## amorphous In-Ga-Zn-O (In:Ga:Zn = 2:1:1), O atom (bonded to 3 In and 1 Zn; to 3 In and 1 Ga without the defect; 2.69 Å from the defect) at an O vacancy holding one H (charge +1; as H on metal; the missing O was bonded to 1 In, 2 Ga and 1 Zn; nearest metals Ga at 1.8 Å, Zn at 1.8 Å, In at 2.2 Å, Ga at 2.9 Å and In at 3.7 Å)
LAK on r2SCAN geometries results
remark: such values missed their lab check; a learned potential made the glass
electric quadrupole coupling constant C_Q of the O-17 nucleus: 2.67 MHz

## amorphous In-Ga-Zn oxide (In:Ga:Zn = 2:1:3), O atom (bonded to 3 In; 2.67 Å from the defect) at interstitial H (charge -1; as H on metal; nearest metals In at 1.9 Å, In at 2.0 Å, In at 3.0 Å, Zn at 3.5 Å and Zn at 3.6 Å)
HSE06 on r2SCAN geometries results
remark: such values missed their lab check; a learned potential made the glass; usually not the lowest form at this charge; includes a lasting rearrangement of the glass
electric quadrupole coupling constant C_Q of the O-17 nucleus: 5.65 MHz

## amorphous In-Zn oxide (In:Zn = 1:1), O atom (bonded to 3 In and 1 Zn; 3.36 Å from the defect) at an O vacancy (charge 0; the missing O was bonded to 3 In; nearest metals In at 2.0 Å, In at 2.3 Å, In at 2.6 Å, Zn at 3.2 Å and Zn at 3.3 Å)
HSE06 on r2SCAN geometries results
remark: such values missed their lab check; a learned potential made the glass; it may ionize in a larger cell
electric quadrupole coupling constant C_Q of the O-17 nucleus: 1.65 MHz

## amorphous In-Ga-Zn oxide (In:Ga:Zn = 1:4:1), O atom (bonded to 1 In and 2 Ga; 3.85 Å from the defect) at an O vacancy (charge +2; the missing O was bonded to 2 Ga and 1 Zn; nearest metals Ga at 1.9 Å, Zn at 2.1 Å, Ga at 2.6 Å, Ga at 3.4 Å and Ga at 3.4 Å)
LAK on r2SCAN geometries results
remark: such values missed their lab check; a learned potential made the glass; includes a lasting rearrangement of the glass
electric quadrupole coupling constant C_Q of the O-17 nucleus: 4.47 MHz

## amorphous In2O3, O atom (bonded to 4 In; 2.83 Å from the defect) at an O vacancy holding two H (charge +2; as one H on metal and a hydroxyl; the missing O was bonded to 4 In; nearest metals In at 2.0 Å, In at 2.3 Å, In at 2.4 Å, In at 2.9 Å and In at 4.0 Å)
HSE06 on r2SCAN geometries results
remark: such values missed their lab check; a learned potential made the glass
electric quadrupole coupling constant C_Q of the O-17 nucleus: -2.37 MHz

## amorphous In-Ga-Zn-O (In:Ga:Zn = 1:2:1), O atom (bonded to 1 In, 1 Ga and 1 Zn; 3.09 Å from the defect) at interstitial H (charge -1; as H on metal; nearest metals In at 1.7 Å, Ga at 2.5 Å, Ga at 3.1 Å, Ga at 3.1 Å and In at 3.2 Å)
r2SCAN meta-GGA results
remark: such values missed their lab check; a learned potential made the glass; usually not the lowest form at this charge
electric quadrupole coupling constant C_Q of the O-17 nucleus: -4.28 MHz
quadrupolar asymmetry parameter η_Q: 0.87

## non-crystalline Ga-Zn oxide of metal composition Ga:Zn = 1:2, O atom (bonded to 1 Ga and 2 Zn; 2.57 Å from the defect) at an O vacancy (charge +2; the missing O was bonded to 2 Ga and 2 Zn; nearest metals Zn at 2.1 Å, Ga at 2.5 Å, Ga at 2.6 Å, Ga at 2.6 Å and Zn at 2.7 Å)
r2SCAN meta-GGA results
remark: such values missed their lab check; a learned potential made the glass
electric quadrupole coupling constant C_Q of the O-17 nucleus: 5.13 MHz
quadrupolar asymmetry parameter η_Q: 0.73

## amorphous In-Zn oxide (In:Zn = 1:5), O atom (bonded to 4 Zn; 2.70 Å from the defect) at an O vacancy holding one H (charge -1; as H on metal; the missing O was bonded to 1 In and 3 Zn; nearest metals Zn at 1.8 Å, Zn at 2.0 Å, Zn at 2.2 Å, In at 2.7 Å and Zn at 3.0 Å)
r2SCAN meta-GGA results
remark: such values missed their lab check; a learned potential made the glass; it may ionize in a larger cell; metals trap two of the electrons, and in HSE06 such forms are almost never as stable as charge +1; includes a lasting rearrangement of the glass
electric quadrupole coupling constant C_Q of the O-17 nucleus: 3.88 MHz
quadrupolar asymmetry parameter η_Q: 0.20

## amorphous In-Ga-Zn-O (In:Ga:Zn = 5:1:6), O atom (bonded to 2 In and 1 Zn at 1.99 to 2.09 Å), defect-free, melt-quenched sample 6
r2SCAN with semicore states results
remark: such values missed their lab check; a learned potential made the glass
electric quadrupole coupling constant C_Q of the O-17 nucleus: 4.05 MHz

## non-crystalline In-Zn oxide of metal composition In:Zn = 1:3, O atom (bonded to 2 In and 2 Zn at 1.95 to 2.31 Å), defect-free, melt-quenched sample 7
LAK on r2SCAN geometries results
remark: such values missed their lab check; a learned potential made the glass
electric quadrupole coupling constant C_Q of the O-17 nucleus: 1.61 MHz

## amorphous In-Ga-Zn oxide (In:Ga:Zn = 3:1:1), O atom (bonded to 2 In and 1 Ga; 2.59 Å from the defect) at interstitial H (charge -1; as H on metal; nearest metals In at 1.8 Å, In at 2.3 Å, In at 2.7 Å, In at 3.0 Å and Ga at 3.2 Å)
HSE06 on r2SCAN geometries results
remark: such values missed their lab check; a learned potential made the glass; usually not the lowest form at this charge
electric quadrupole coupling constant C_Q of the O-17 nucleus: 5.55 MHz

## amorphous In-Ga-Zn-O (In:Ga:Zn = 5:1:3), O atom (neighbours Zn at 1.87 Å (which has 4 O), In at 2.08 Å (5 O), In at 2.12 Å (5 O); 2.62 Å from the defect) at an O vacancy holding one H (charge -1; as H on metal; the missing O was bonded to 3 In and 1 Zn; nearest metals In at 2.0 Å, In at 2.0 Å, Zn at 2.3 Å, In at 2.5 Å and In at 3.7 Å)
HSE06 on r2SCAN geometries results
remark: such values missed their lab check; a learned potential made the glass; it may ionize in a larger cell; metals trap two of the electrons, and in HSE06 such forms are almost never as stable as charge +1
electric quadrupole coupling constant C_Q of the O-17 nucleus: 3.15 MHz
quadrupolar asymmetry parameter η_Q: 0.60

## non-crystalline Ga-Zn oxide of metal composition Ga:Zn = 1:5, O atom (bonded to 4 Zn; 2.76 Å from the defect) at interstitial H (charge -1; as H on metal; nearest metals Zn at 1.7 Å, Ga at 1.8 Å, Zn at 2.2 Å, Zn at 3.0 Å and Zn at 3.1 Å)
HSE06 on r2SCAN geometries results
remark: such values missed their lab check; a learned potential made the glass; usually not the lowest form at this charge
electric quadrupole coupling constant C_Q of the O-17 nucleus: -2.07 MHz

## amorphous In-Ga-Zn-O (In:Ga:Zn = 10:1:1), O atom (bonded to 3 In; 3.84 Å from the defect) at an O vacancy holding one H (charge -1; as H on metal; the missing O was bonded to 3 In; nearest metals In at 1.8 Å, In at 2.2 Å, In at 2.2 Å, In at 2.9 Å and In at 3.6 Å)
HSE06 on r2SCAN geometries results
remark: such values missed their lab check; a learned potential made the glass; it may ionize in a larger cell; metals trap two of the electrons, and in HSE06 such forms are almost never as stable as charge +1
electric quadrupole coupling constant C_Q of the O-17 nucleus: 5.96 MHz

## amorphous In-Ga oxide (In:Ga = 2:1), O atom (bonded to 2 In and 1 Ga at 1.85 to 2.08 Å), defect-free, quenched sample 3
r2SCAN with semicore states results
remark: such values missed their lab check; a learned potential made the glass
electric quadrupole coupling constant C_Q of the O-17 nucleus: 5.31 MHz

## amorphous In-Ga-Zn-O (In:Ga:Zn = 2:3:1), O atom (bonded to 1 In and 2 Ga; 2.84 Å from the defect) (the higher in coupling of 2 such) at an O vacancy holding two H (charge 0; as two H on metals; the missing O was bonded to 1 In and 2 Ga; nearest metals Ga at 1.8 Å, In at 2.2 Å, Ga at 2.4 Å, Ga at 3.4 Å and Ga at 3.8 Å)
HSE06 on r2SCAN geometries results
remark: such values missed their lab check; a learned potential made the glass
electric quadrupole coupling constant C_Q of the O-17 nucleus: 5.58 MHz

## InGaZnO4 quenched into the amorphous state at 270 K ps⁻¹, O atom (bonded to 2 In and 1 Ga; to 3 In and 1 Ga without the defect; 2.87 Å from the defect) at an O vacancy with one H 4.6 Å away (charge +1; as H on metal; the missing O was bonded to 1 In and 3 Zn; the metals nearest to the vacant site are Zn at 1.9 Å, Zn at 2.3 Å, In at 2.6 Å, Zn at 2.9 Å and Ga at 3.2 Å)
r2SCAN meta-GGA results
remark: such values missed their lab check; a learned potential made the glass; includes a lasting rearrangement of the glass
electric quadrupole coupling constant C_Q of the O-17 nucleus: 5.49 MHz
quadrupolar asymmetry parameter η_Q: 0.49

## non-crystalline In-Zn oxide of metal composition In:Zn = 2:1, O atom (bonded to 2 In and 2 Zn; 3.27 Å from the defect) at interstitial H (charge -1; as H on metal; nearest metals Zn at 1.7 Å, In at 2.0 Å, Zn at 2.5 Å, In at 3.1 Å and In at 3.3 Å)
HSE06 on r2SCAN geometries results
remark: such values missed their lab check; a learned potential made the glass; usually not the lowest form at this charge; includes a lasting rearrangement of the glass; the sign means little, as η is near 1
electric quadrupole coupling constant C_Q of the O-17 nucleus: 1.52 MHz

## non-crystalline Ga-Zn oxide of metal composition Ga:Zn = 2:1, O atom (bonded to 2 Ga and 2 Zn; 3.68 Å from the defect) at an O vacancy holding one H (charge +1; as H on metal; the missing O was bonded to 2 Ga and 1 Zn; nearest metals Zn at 1.9 Å, Ga at 2.0 Å, Ga at 2.5 Å, Ga at 3.1 Å and Ga at 3.2 Å)
HSE06 on r2SCAN geometries results
remark: such values missed their lab check; a learned potential made the glass
electric quadrupole coupling constant C_Q of the O-17 nucleus: 1.77 MHz

## amorphous In-Ga-Zn-O (In:Ga:Zn = 1:3:6), O atom (bonded to 3 In and 1 Zn at 2.12 to 2.41 Å), defect-free, melt-quenched sample 6
LAK on r2SCAN geometries results
remark: such values missed their lab check; a learned potential made the glass; the sign means little, as η is near 1
electric quadrupole coupling constant C_Q of the O-17 nucleus: 3.75 MHz

## non-crystalline Ga-Zn oxide of metal composition Ga:Zn = 5:1, O atom (bonded to 3 Ga at 1.83 to 1.92 Å) (the highest in coupling of 3 such), defect-free, melt-quenched sample 6
r2SCAN with semicore states results
remark: such values missed their lab check; a learned potential made the glass
electric quadrupole coupling constant C_Q of the O-17 nucleus: 6.11 MHz

## non-crystalline In-Ga oxide of metal composition In:Ga = 1:1, O atom (bonded to 2 In and 2 Ga; 2.52 Å from the defect) at an O vacancy holding two H (charge +2; as one H on metal and a hydroxyl; the missing O was bonded to 3 In and 1 Ga; nearest metals In at 2.0 Å, In at 2.2 Å, Ga at 2.4 Å, In at 2.8 Å and In at 3.8 Å)
r2SCAN meta-GGA results
remark: such values missed their lab check; a learned potential made the glass
electric quadrupole coupling constant C_Q of the O-17 nucleus: -3.05 MHz
quadrupolar asymmetry parameter η_Q: 0.71

## non-crystalline In-Ga oxide of metal composition In:Ga = 1:2, O atom (bonded to 1 In and 2 Ga at 1.85 to 2.26 Å), defect-free, melt-quenched sample 3
LAK on r2SCAN geometries results
remark: such values missed their lab check; a learned potential made the glass
electric quadrupole coupling constant C_Q of the O-17 nucleus: 5.59 MHz

## amorphous Ga-Zn oxide (Ga:Zn = 1:1), O atom (bonded to 3 Ga at 1.85 to 1.87 Å), defect-free, quenched sample 5
LAK on r2SCAN geometries results
remark: such values missed their lab check; a learned potential made the glass
electric quadrupole coupling constant C_Q of the O-17 nucleus: 5.06 MHz

## amorphous-phase Ga2O3, O atom (bonded to 3 Ga at 1.81 to 1.91 Å), defect-free, melt-quenched sample 8
r2SCAN with semicore states results
remark: such values missed their lab check; a learned potential made the glass
electric quadrupole coupling constant C_Q of the O-17 nucleus: 6.09 MHz

## amorphous In-Ga-Zn-O (In:Ga:Zn = 3:2:1), O atom (bonded to 1 In and 2 Ga; 2.79 Å from the defect) at interstitial H (charge -1; as H on metal; nearest metals Ga at 1.6 Å, Zn at 1.8 Å, Ga at 2.9 Å, Ga at 3.2 Å and In at 3.4 Å)
LAK on r2SCAN geometries results
remark: such values missed their lab check; a learned potential made the glass; usually not the lowest form at this charge
electric quadrupole coupling constant C_Q of the O-17 nucleus: 5.96 MHz

## amorphous In-Ga oxide (In:Ga = 3:1), O atom (bonded to 1 In and 2 Ga; 2.69 Å from the defect) at an O vacancy (charge 0; the missing O was bonded to 3 In and 1 Ga; nearest metals In at 1.8 Å, In at 2.0 Å, Ga at 2.1 Å, In at 2.7 Å and Ga at 3.7 Å)
LAK on r2SCAN geometries results
remark: such values missed their lab check; a learned potential made the glass; it may ionize in a larger cell
electric quadrupole coupling constant C_Q of the O-17 nucleus: 5.04 MHz

## amorphous In-Ga-Zn-O (In:Ga:Zn = 3:1:2), O atom (bonded to 2 In and 1 Ga; 3.32 Å from the defect) at an O vacancy (charge 0; the missing O was bonded to 2 In, 1 Ga and 1 Zn; nearest metals In at 1.7 Å, Ga at 1.8 Å, In at 2.7 Å, Zn at 2.7 Å and Ga at 3.6 Å)
HSE06 on r2SCAN geometries results
remark: such values missed their lab check; a learned potential made the glass
electric quadrupole coupling constant C_Q of the O-17 nucleus: 4.65 MHz

## amorphous In-Ga-Zn-O (In:Ga:Zn = 2:1:2), O atom (bonded to 1 In, 1 Ga and 2 Zn; 3.23 Å from the defect) at interstitial H (charge -1; as a hydroxyl; nearest metals In at 2.6 Å, In at 2.6 Å, Zn at 2.8 Å, In at 2.9 Å and Zn at 3.1 Å)
LAK on r2SCAN geometries results
remark: such values missed their lab check; a learned potential made the glass; it may ionize in a larger cell; metals trap two of the electrons, and in HSE06 such forms are almost never as stable as charge +1
electric quadrupole coupling constant C_Q of the O-17 nucleus: 2.25 MHz

## amorphous In-Ga-Zn oxide (In:Ga:Zn = 1:1:4), O atom (bonded to 1 In and 2 Zn; 2.88 Å from the defect) at an O vacancy holding one H (charge -1; as H on metal; the missing O was bonded to 1 Ga and 2 Zn; nearest metals Zn at 1.4 Å, Ga at 1.8 Å, Zn at 2.0 Å, Zn at 3.4 Å and In at 3.6 Å)
r2SCAN meta-GGA results
remark: such values missed their lab check; a learned potential made the glass; it may ionize in a larger cell; metals trap two of the electrons, and in HSE06 such forms are almost never as stable as charge +1
electric quadrupole coupling constant C_Q of the O-17 nucleus: 4.84 MHz
quadrupolar asymmetry parameter η_Q: 0.31

## non-crystalline In-Ga oxide of metal composition In:Ga = 1:5, O atom (bonded to 1 In and 2 Ga; 3.37 Å from the defect) at an O vacancy holding two H (charge 0; as two H on metals; the missing O was bonded to 3 Ga; nearest metals Ga at 2.0 Å, Ga at 2.1 Å, Ga at 2.5 Å, Ga at 3.4 Å and In at 3.5 Å)
r2SCAN meta-GGA results
remark: such values missed their lab check; a learned potential made the glass
electric quadrupole coupling constant C_Q of the O-17 nucleus: 5.99 MHz
quadrupolar asymmetry parameter η_Q: 0.71

## non-crystalline In-Zn oxide of metal composition In:Zn = 5:1, O atom (bonded to 4 In; 2.61 Å from the defect) at an O vacancy holding one H (charge -1; as H on metal; the missing O was bonded to 3 In; nearest metals In at 1.7 Å, In at 1.9 Å, In at 2.3 Å, Zn at 3.0 Å and In at 3.8 Å)
r2SCAN meta-GGA results
remark: such values missed their lab check; a learned potential made the glass; it may ionize in a larger cell; metals trap two of the electrons, and in HSE06 such forms are almost never as stable as charge +1
electric quadrupole coupling constant C_Q of the O-17 nucleus: 2.29 MHz
quadrupolar asymmetry parameter η_Q: 0.72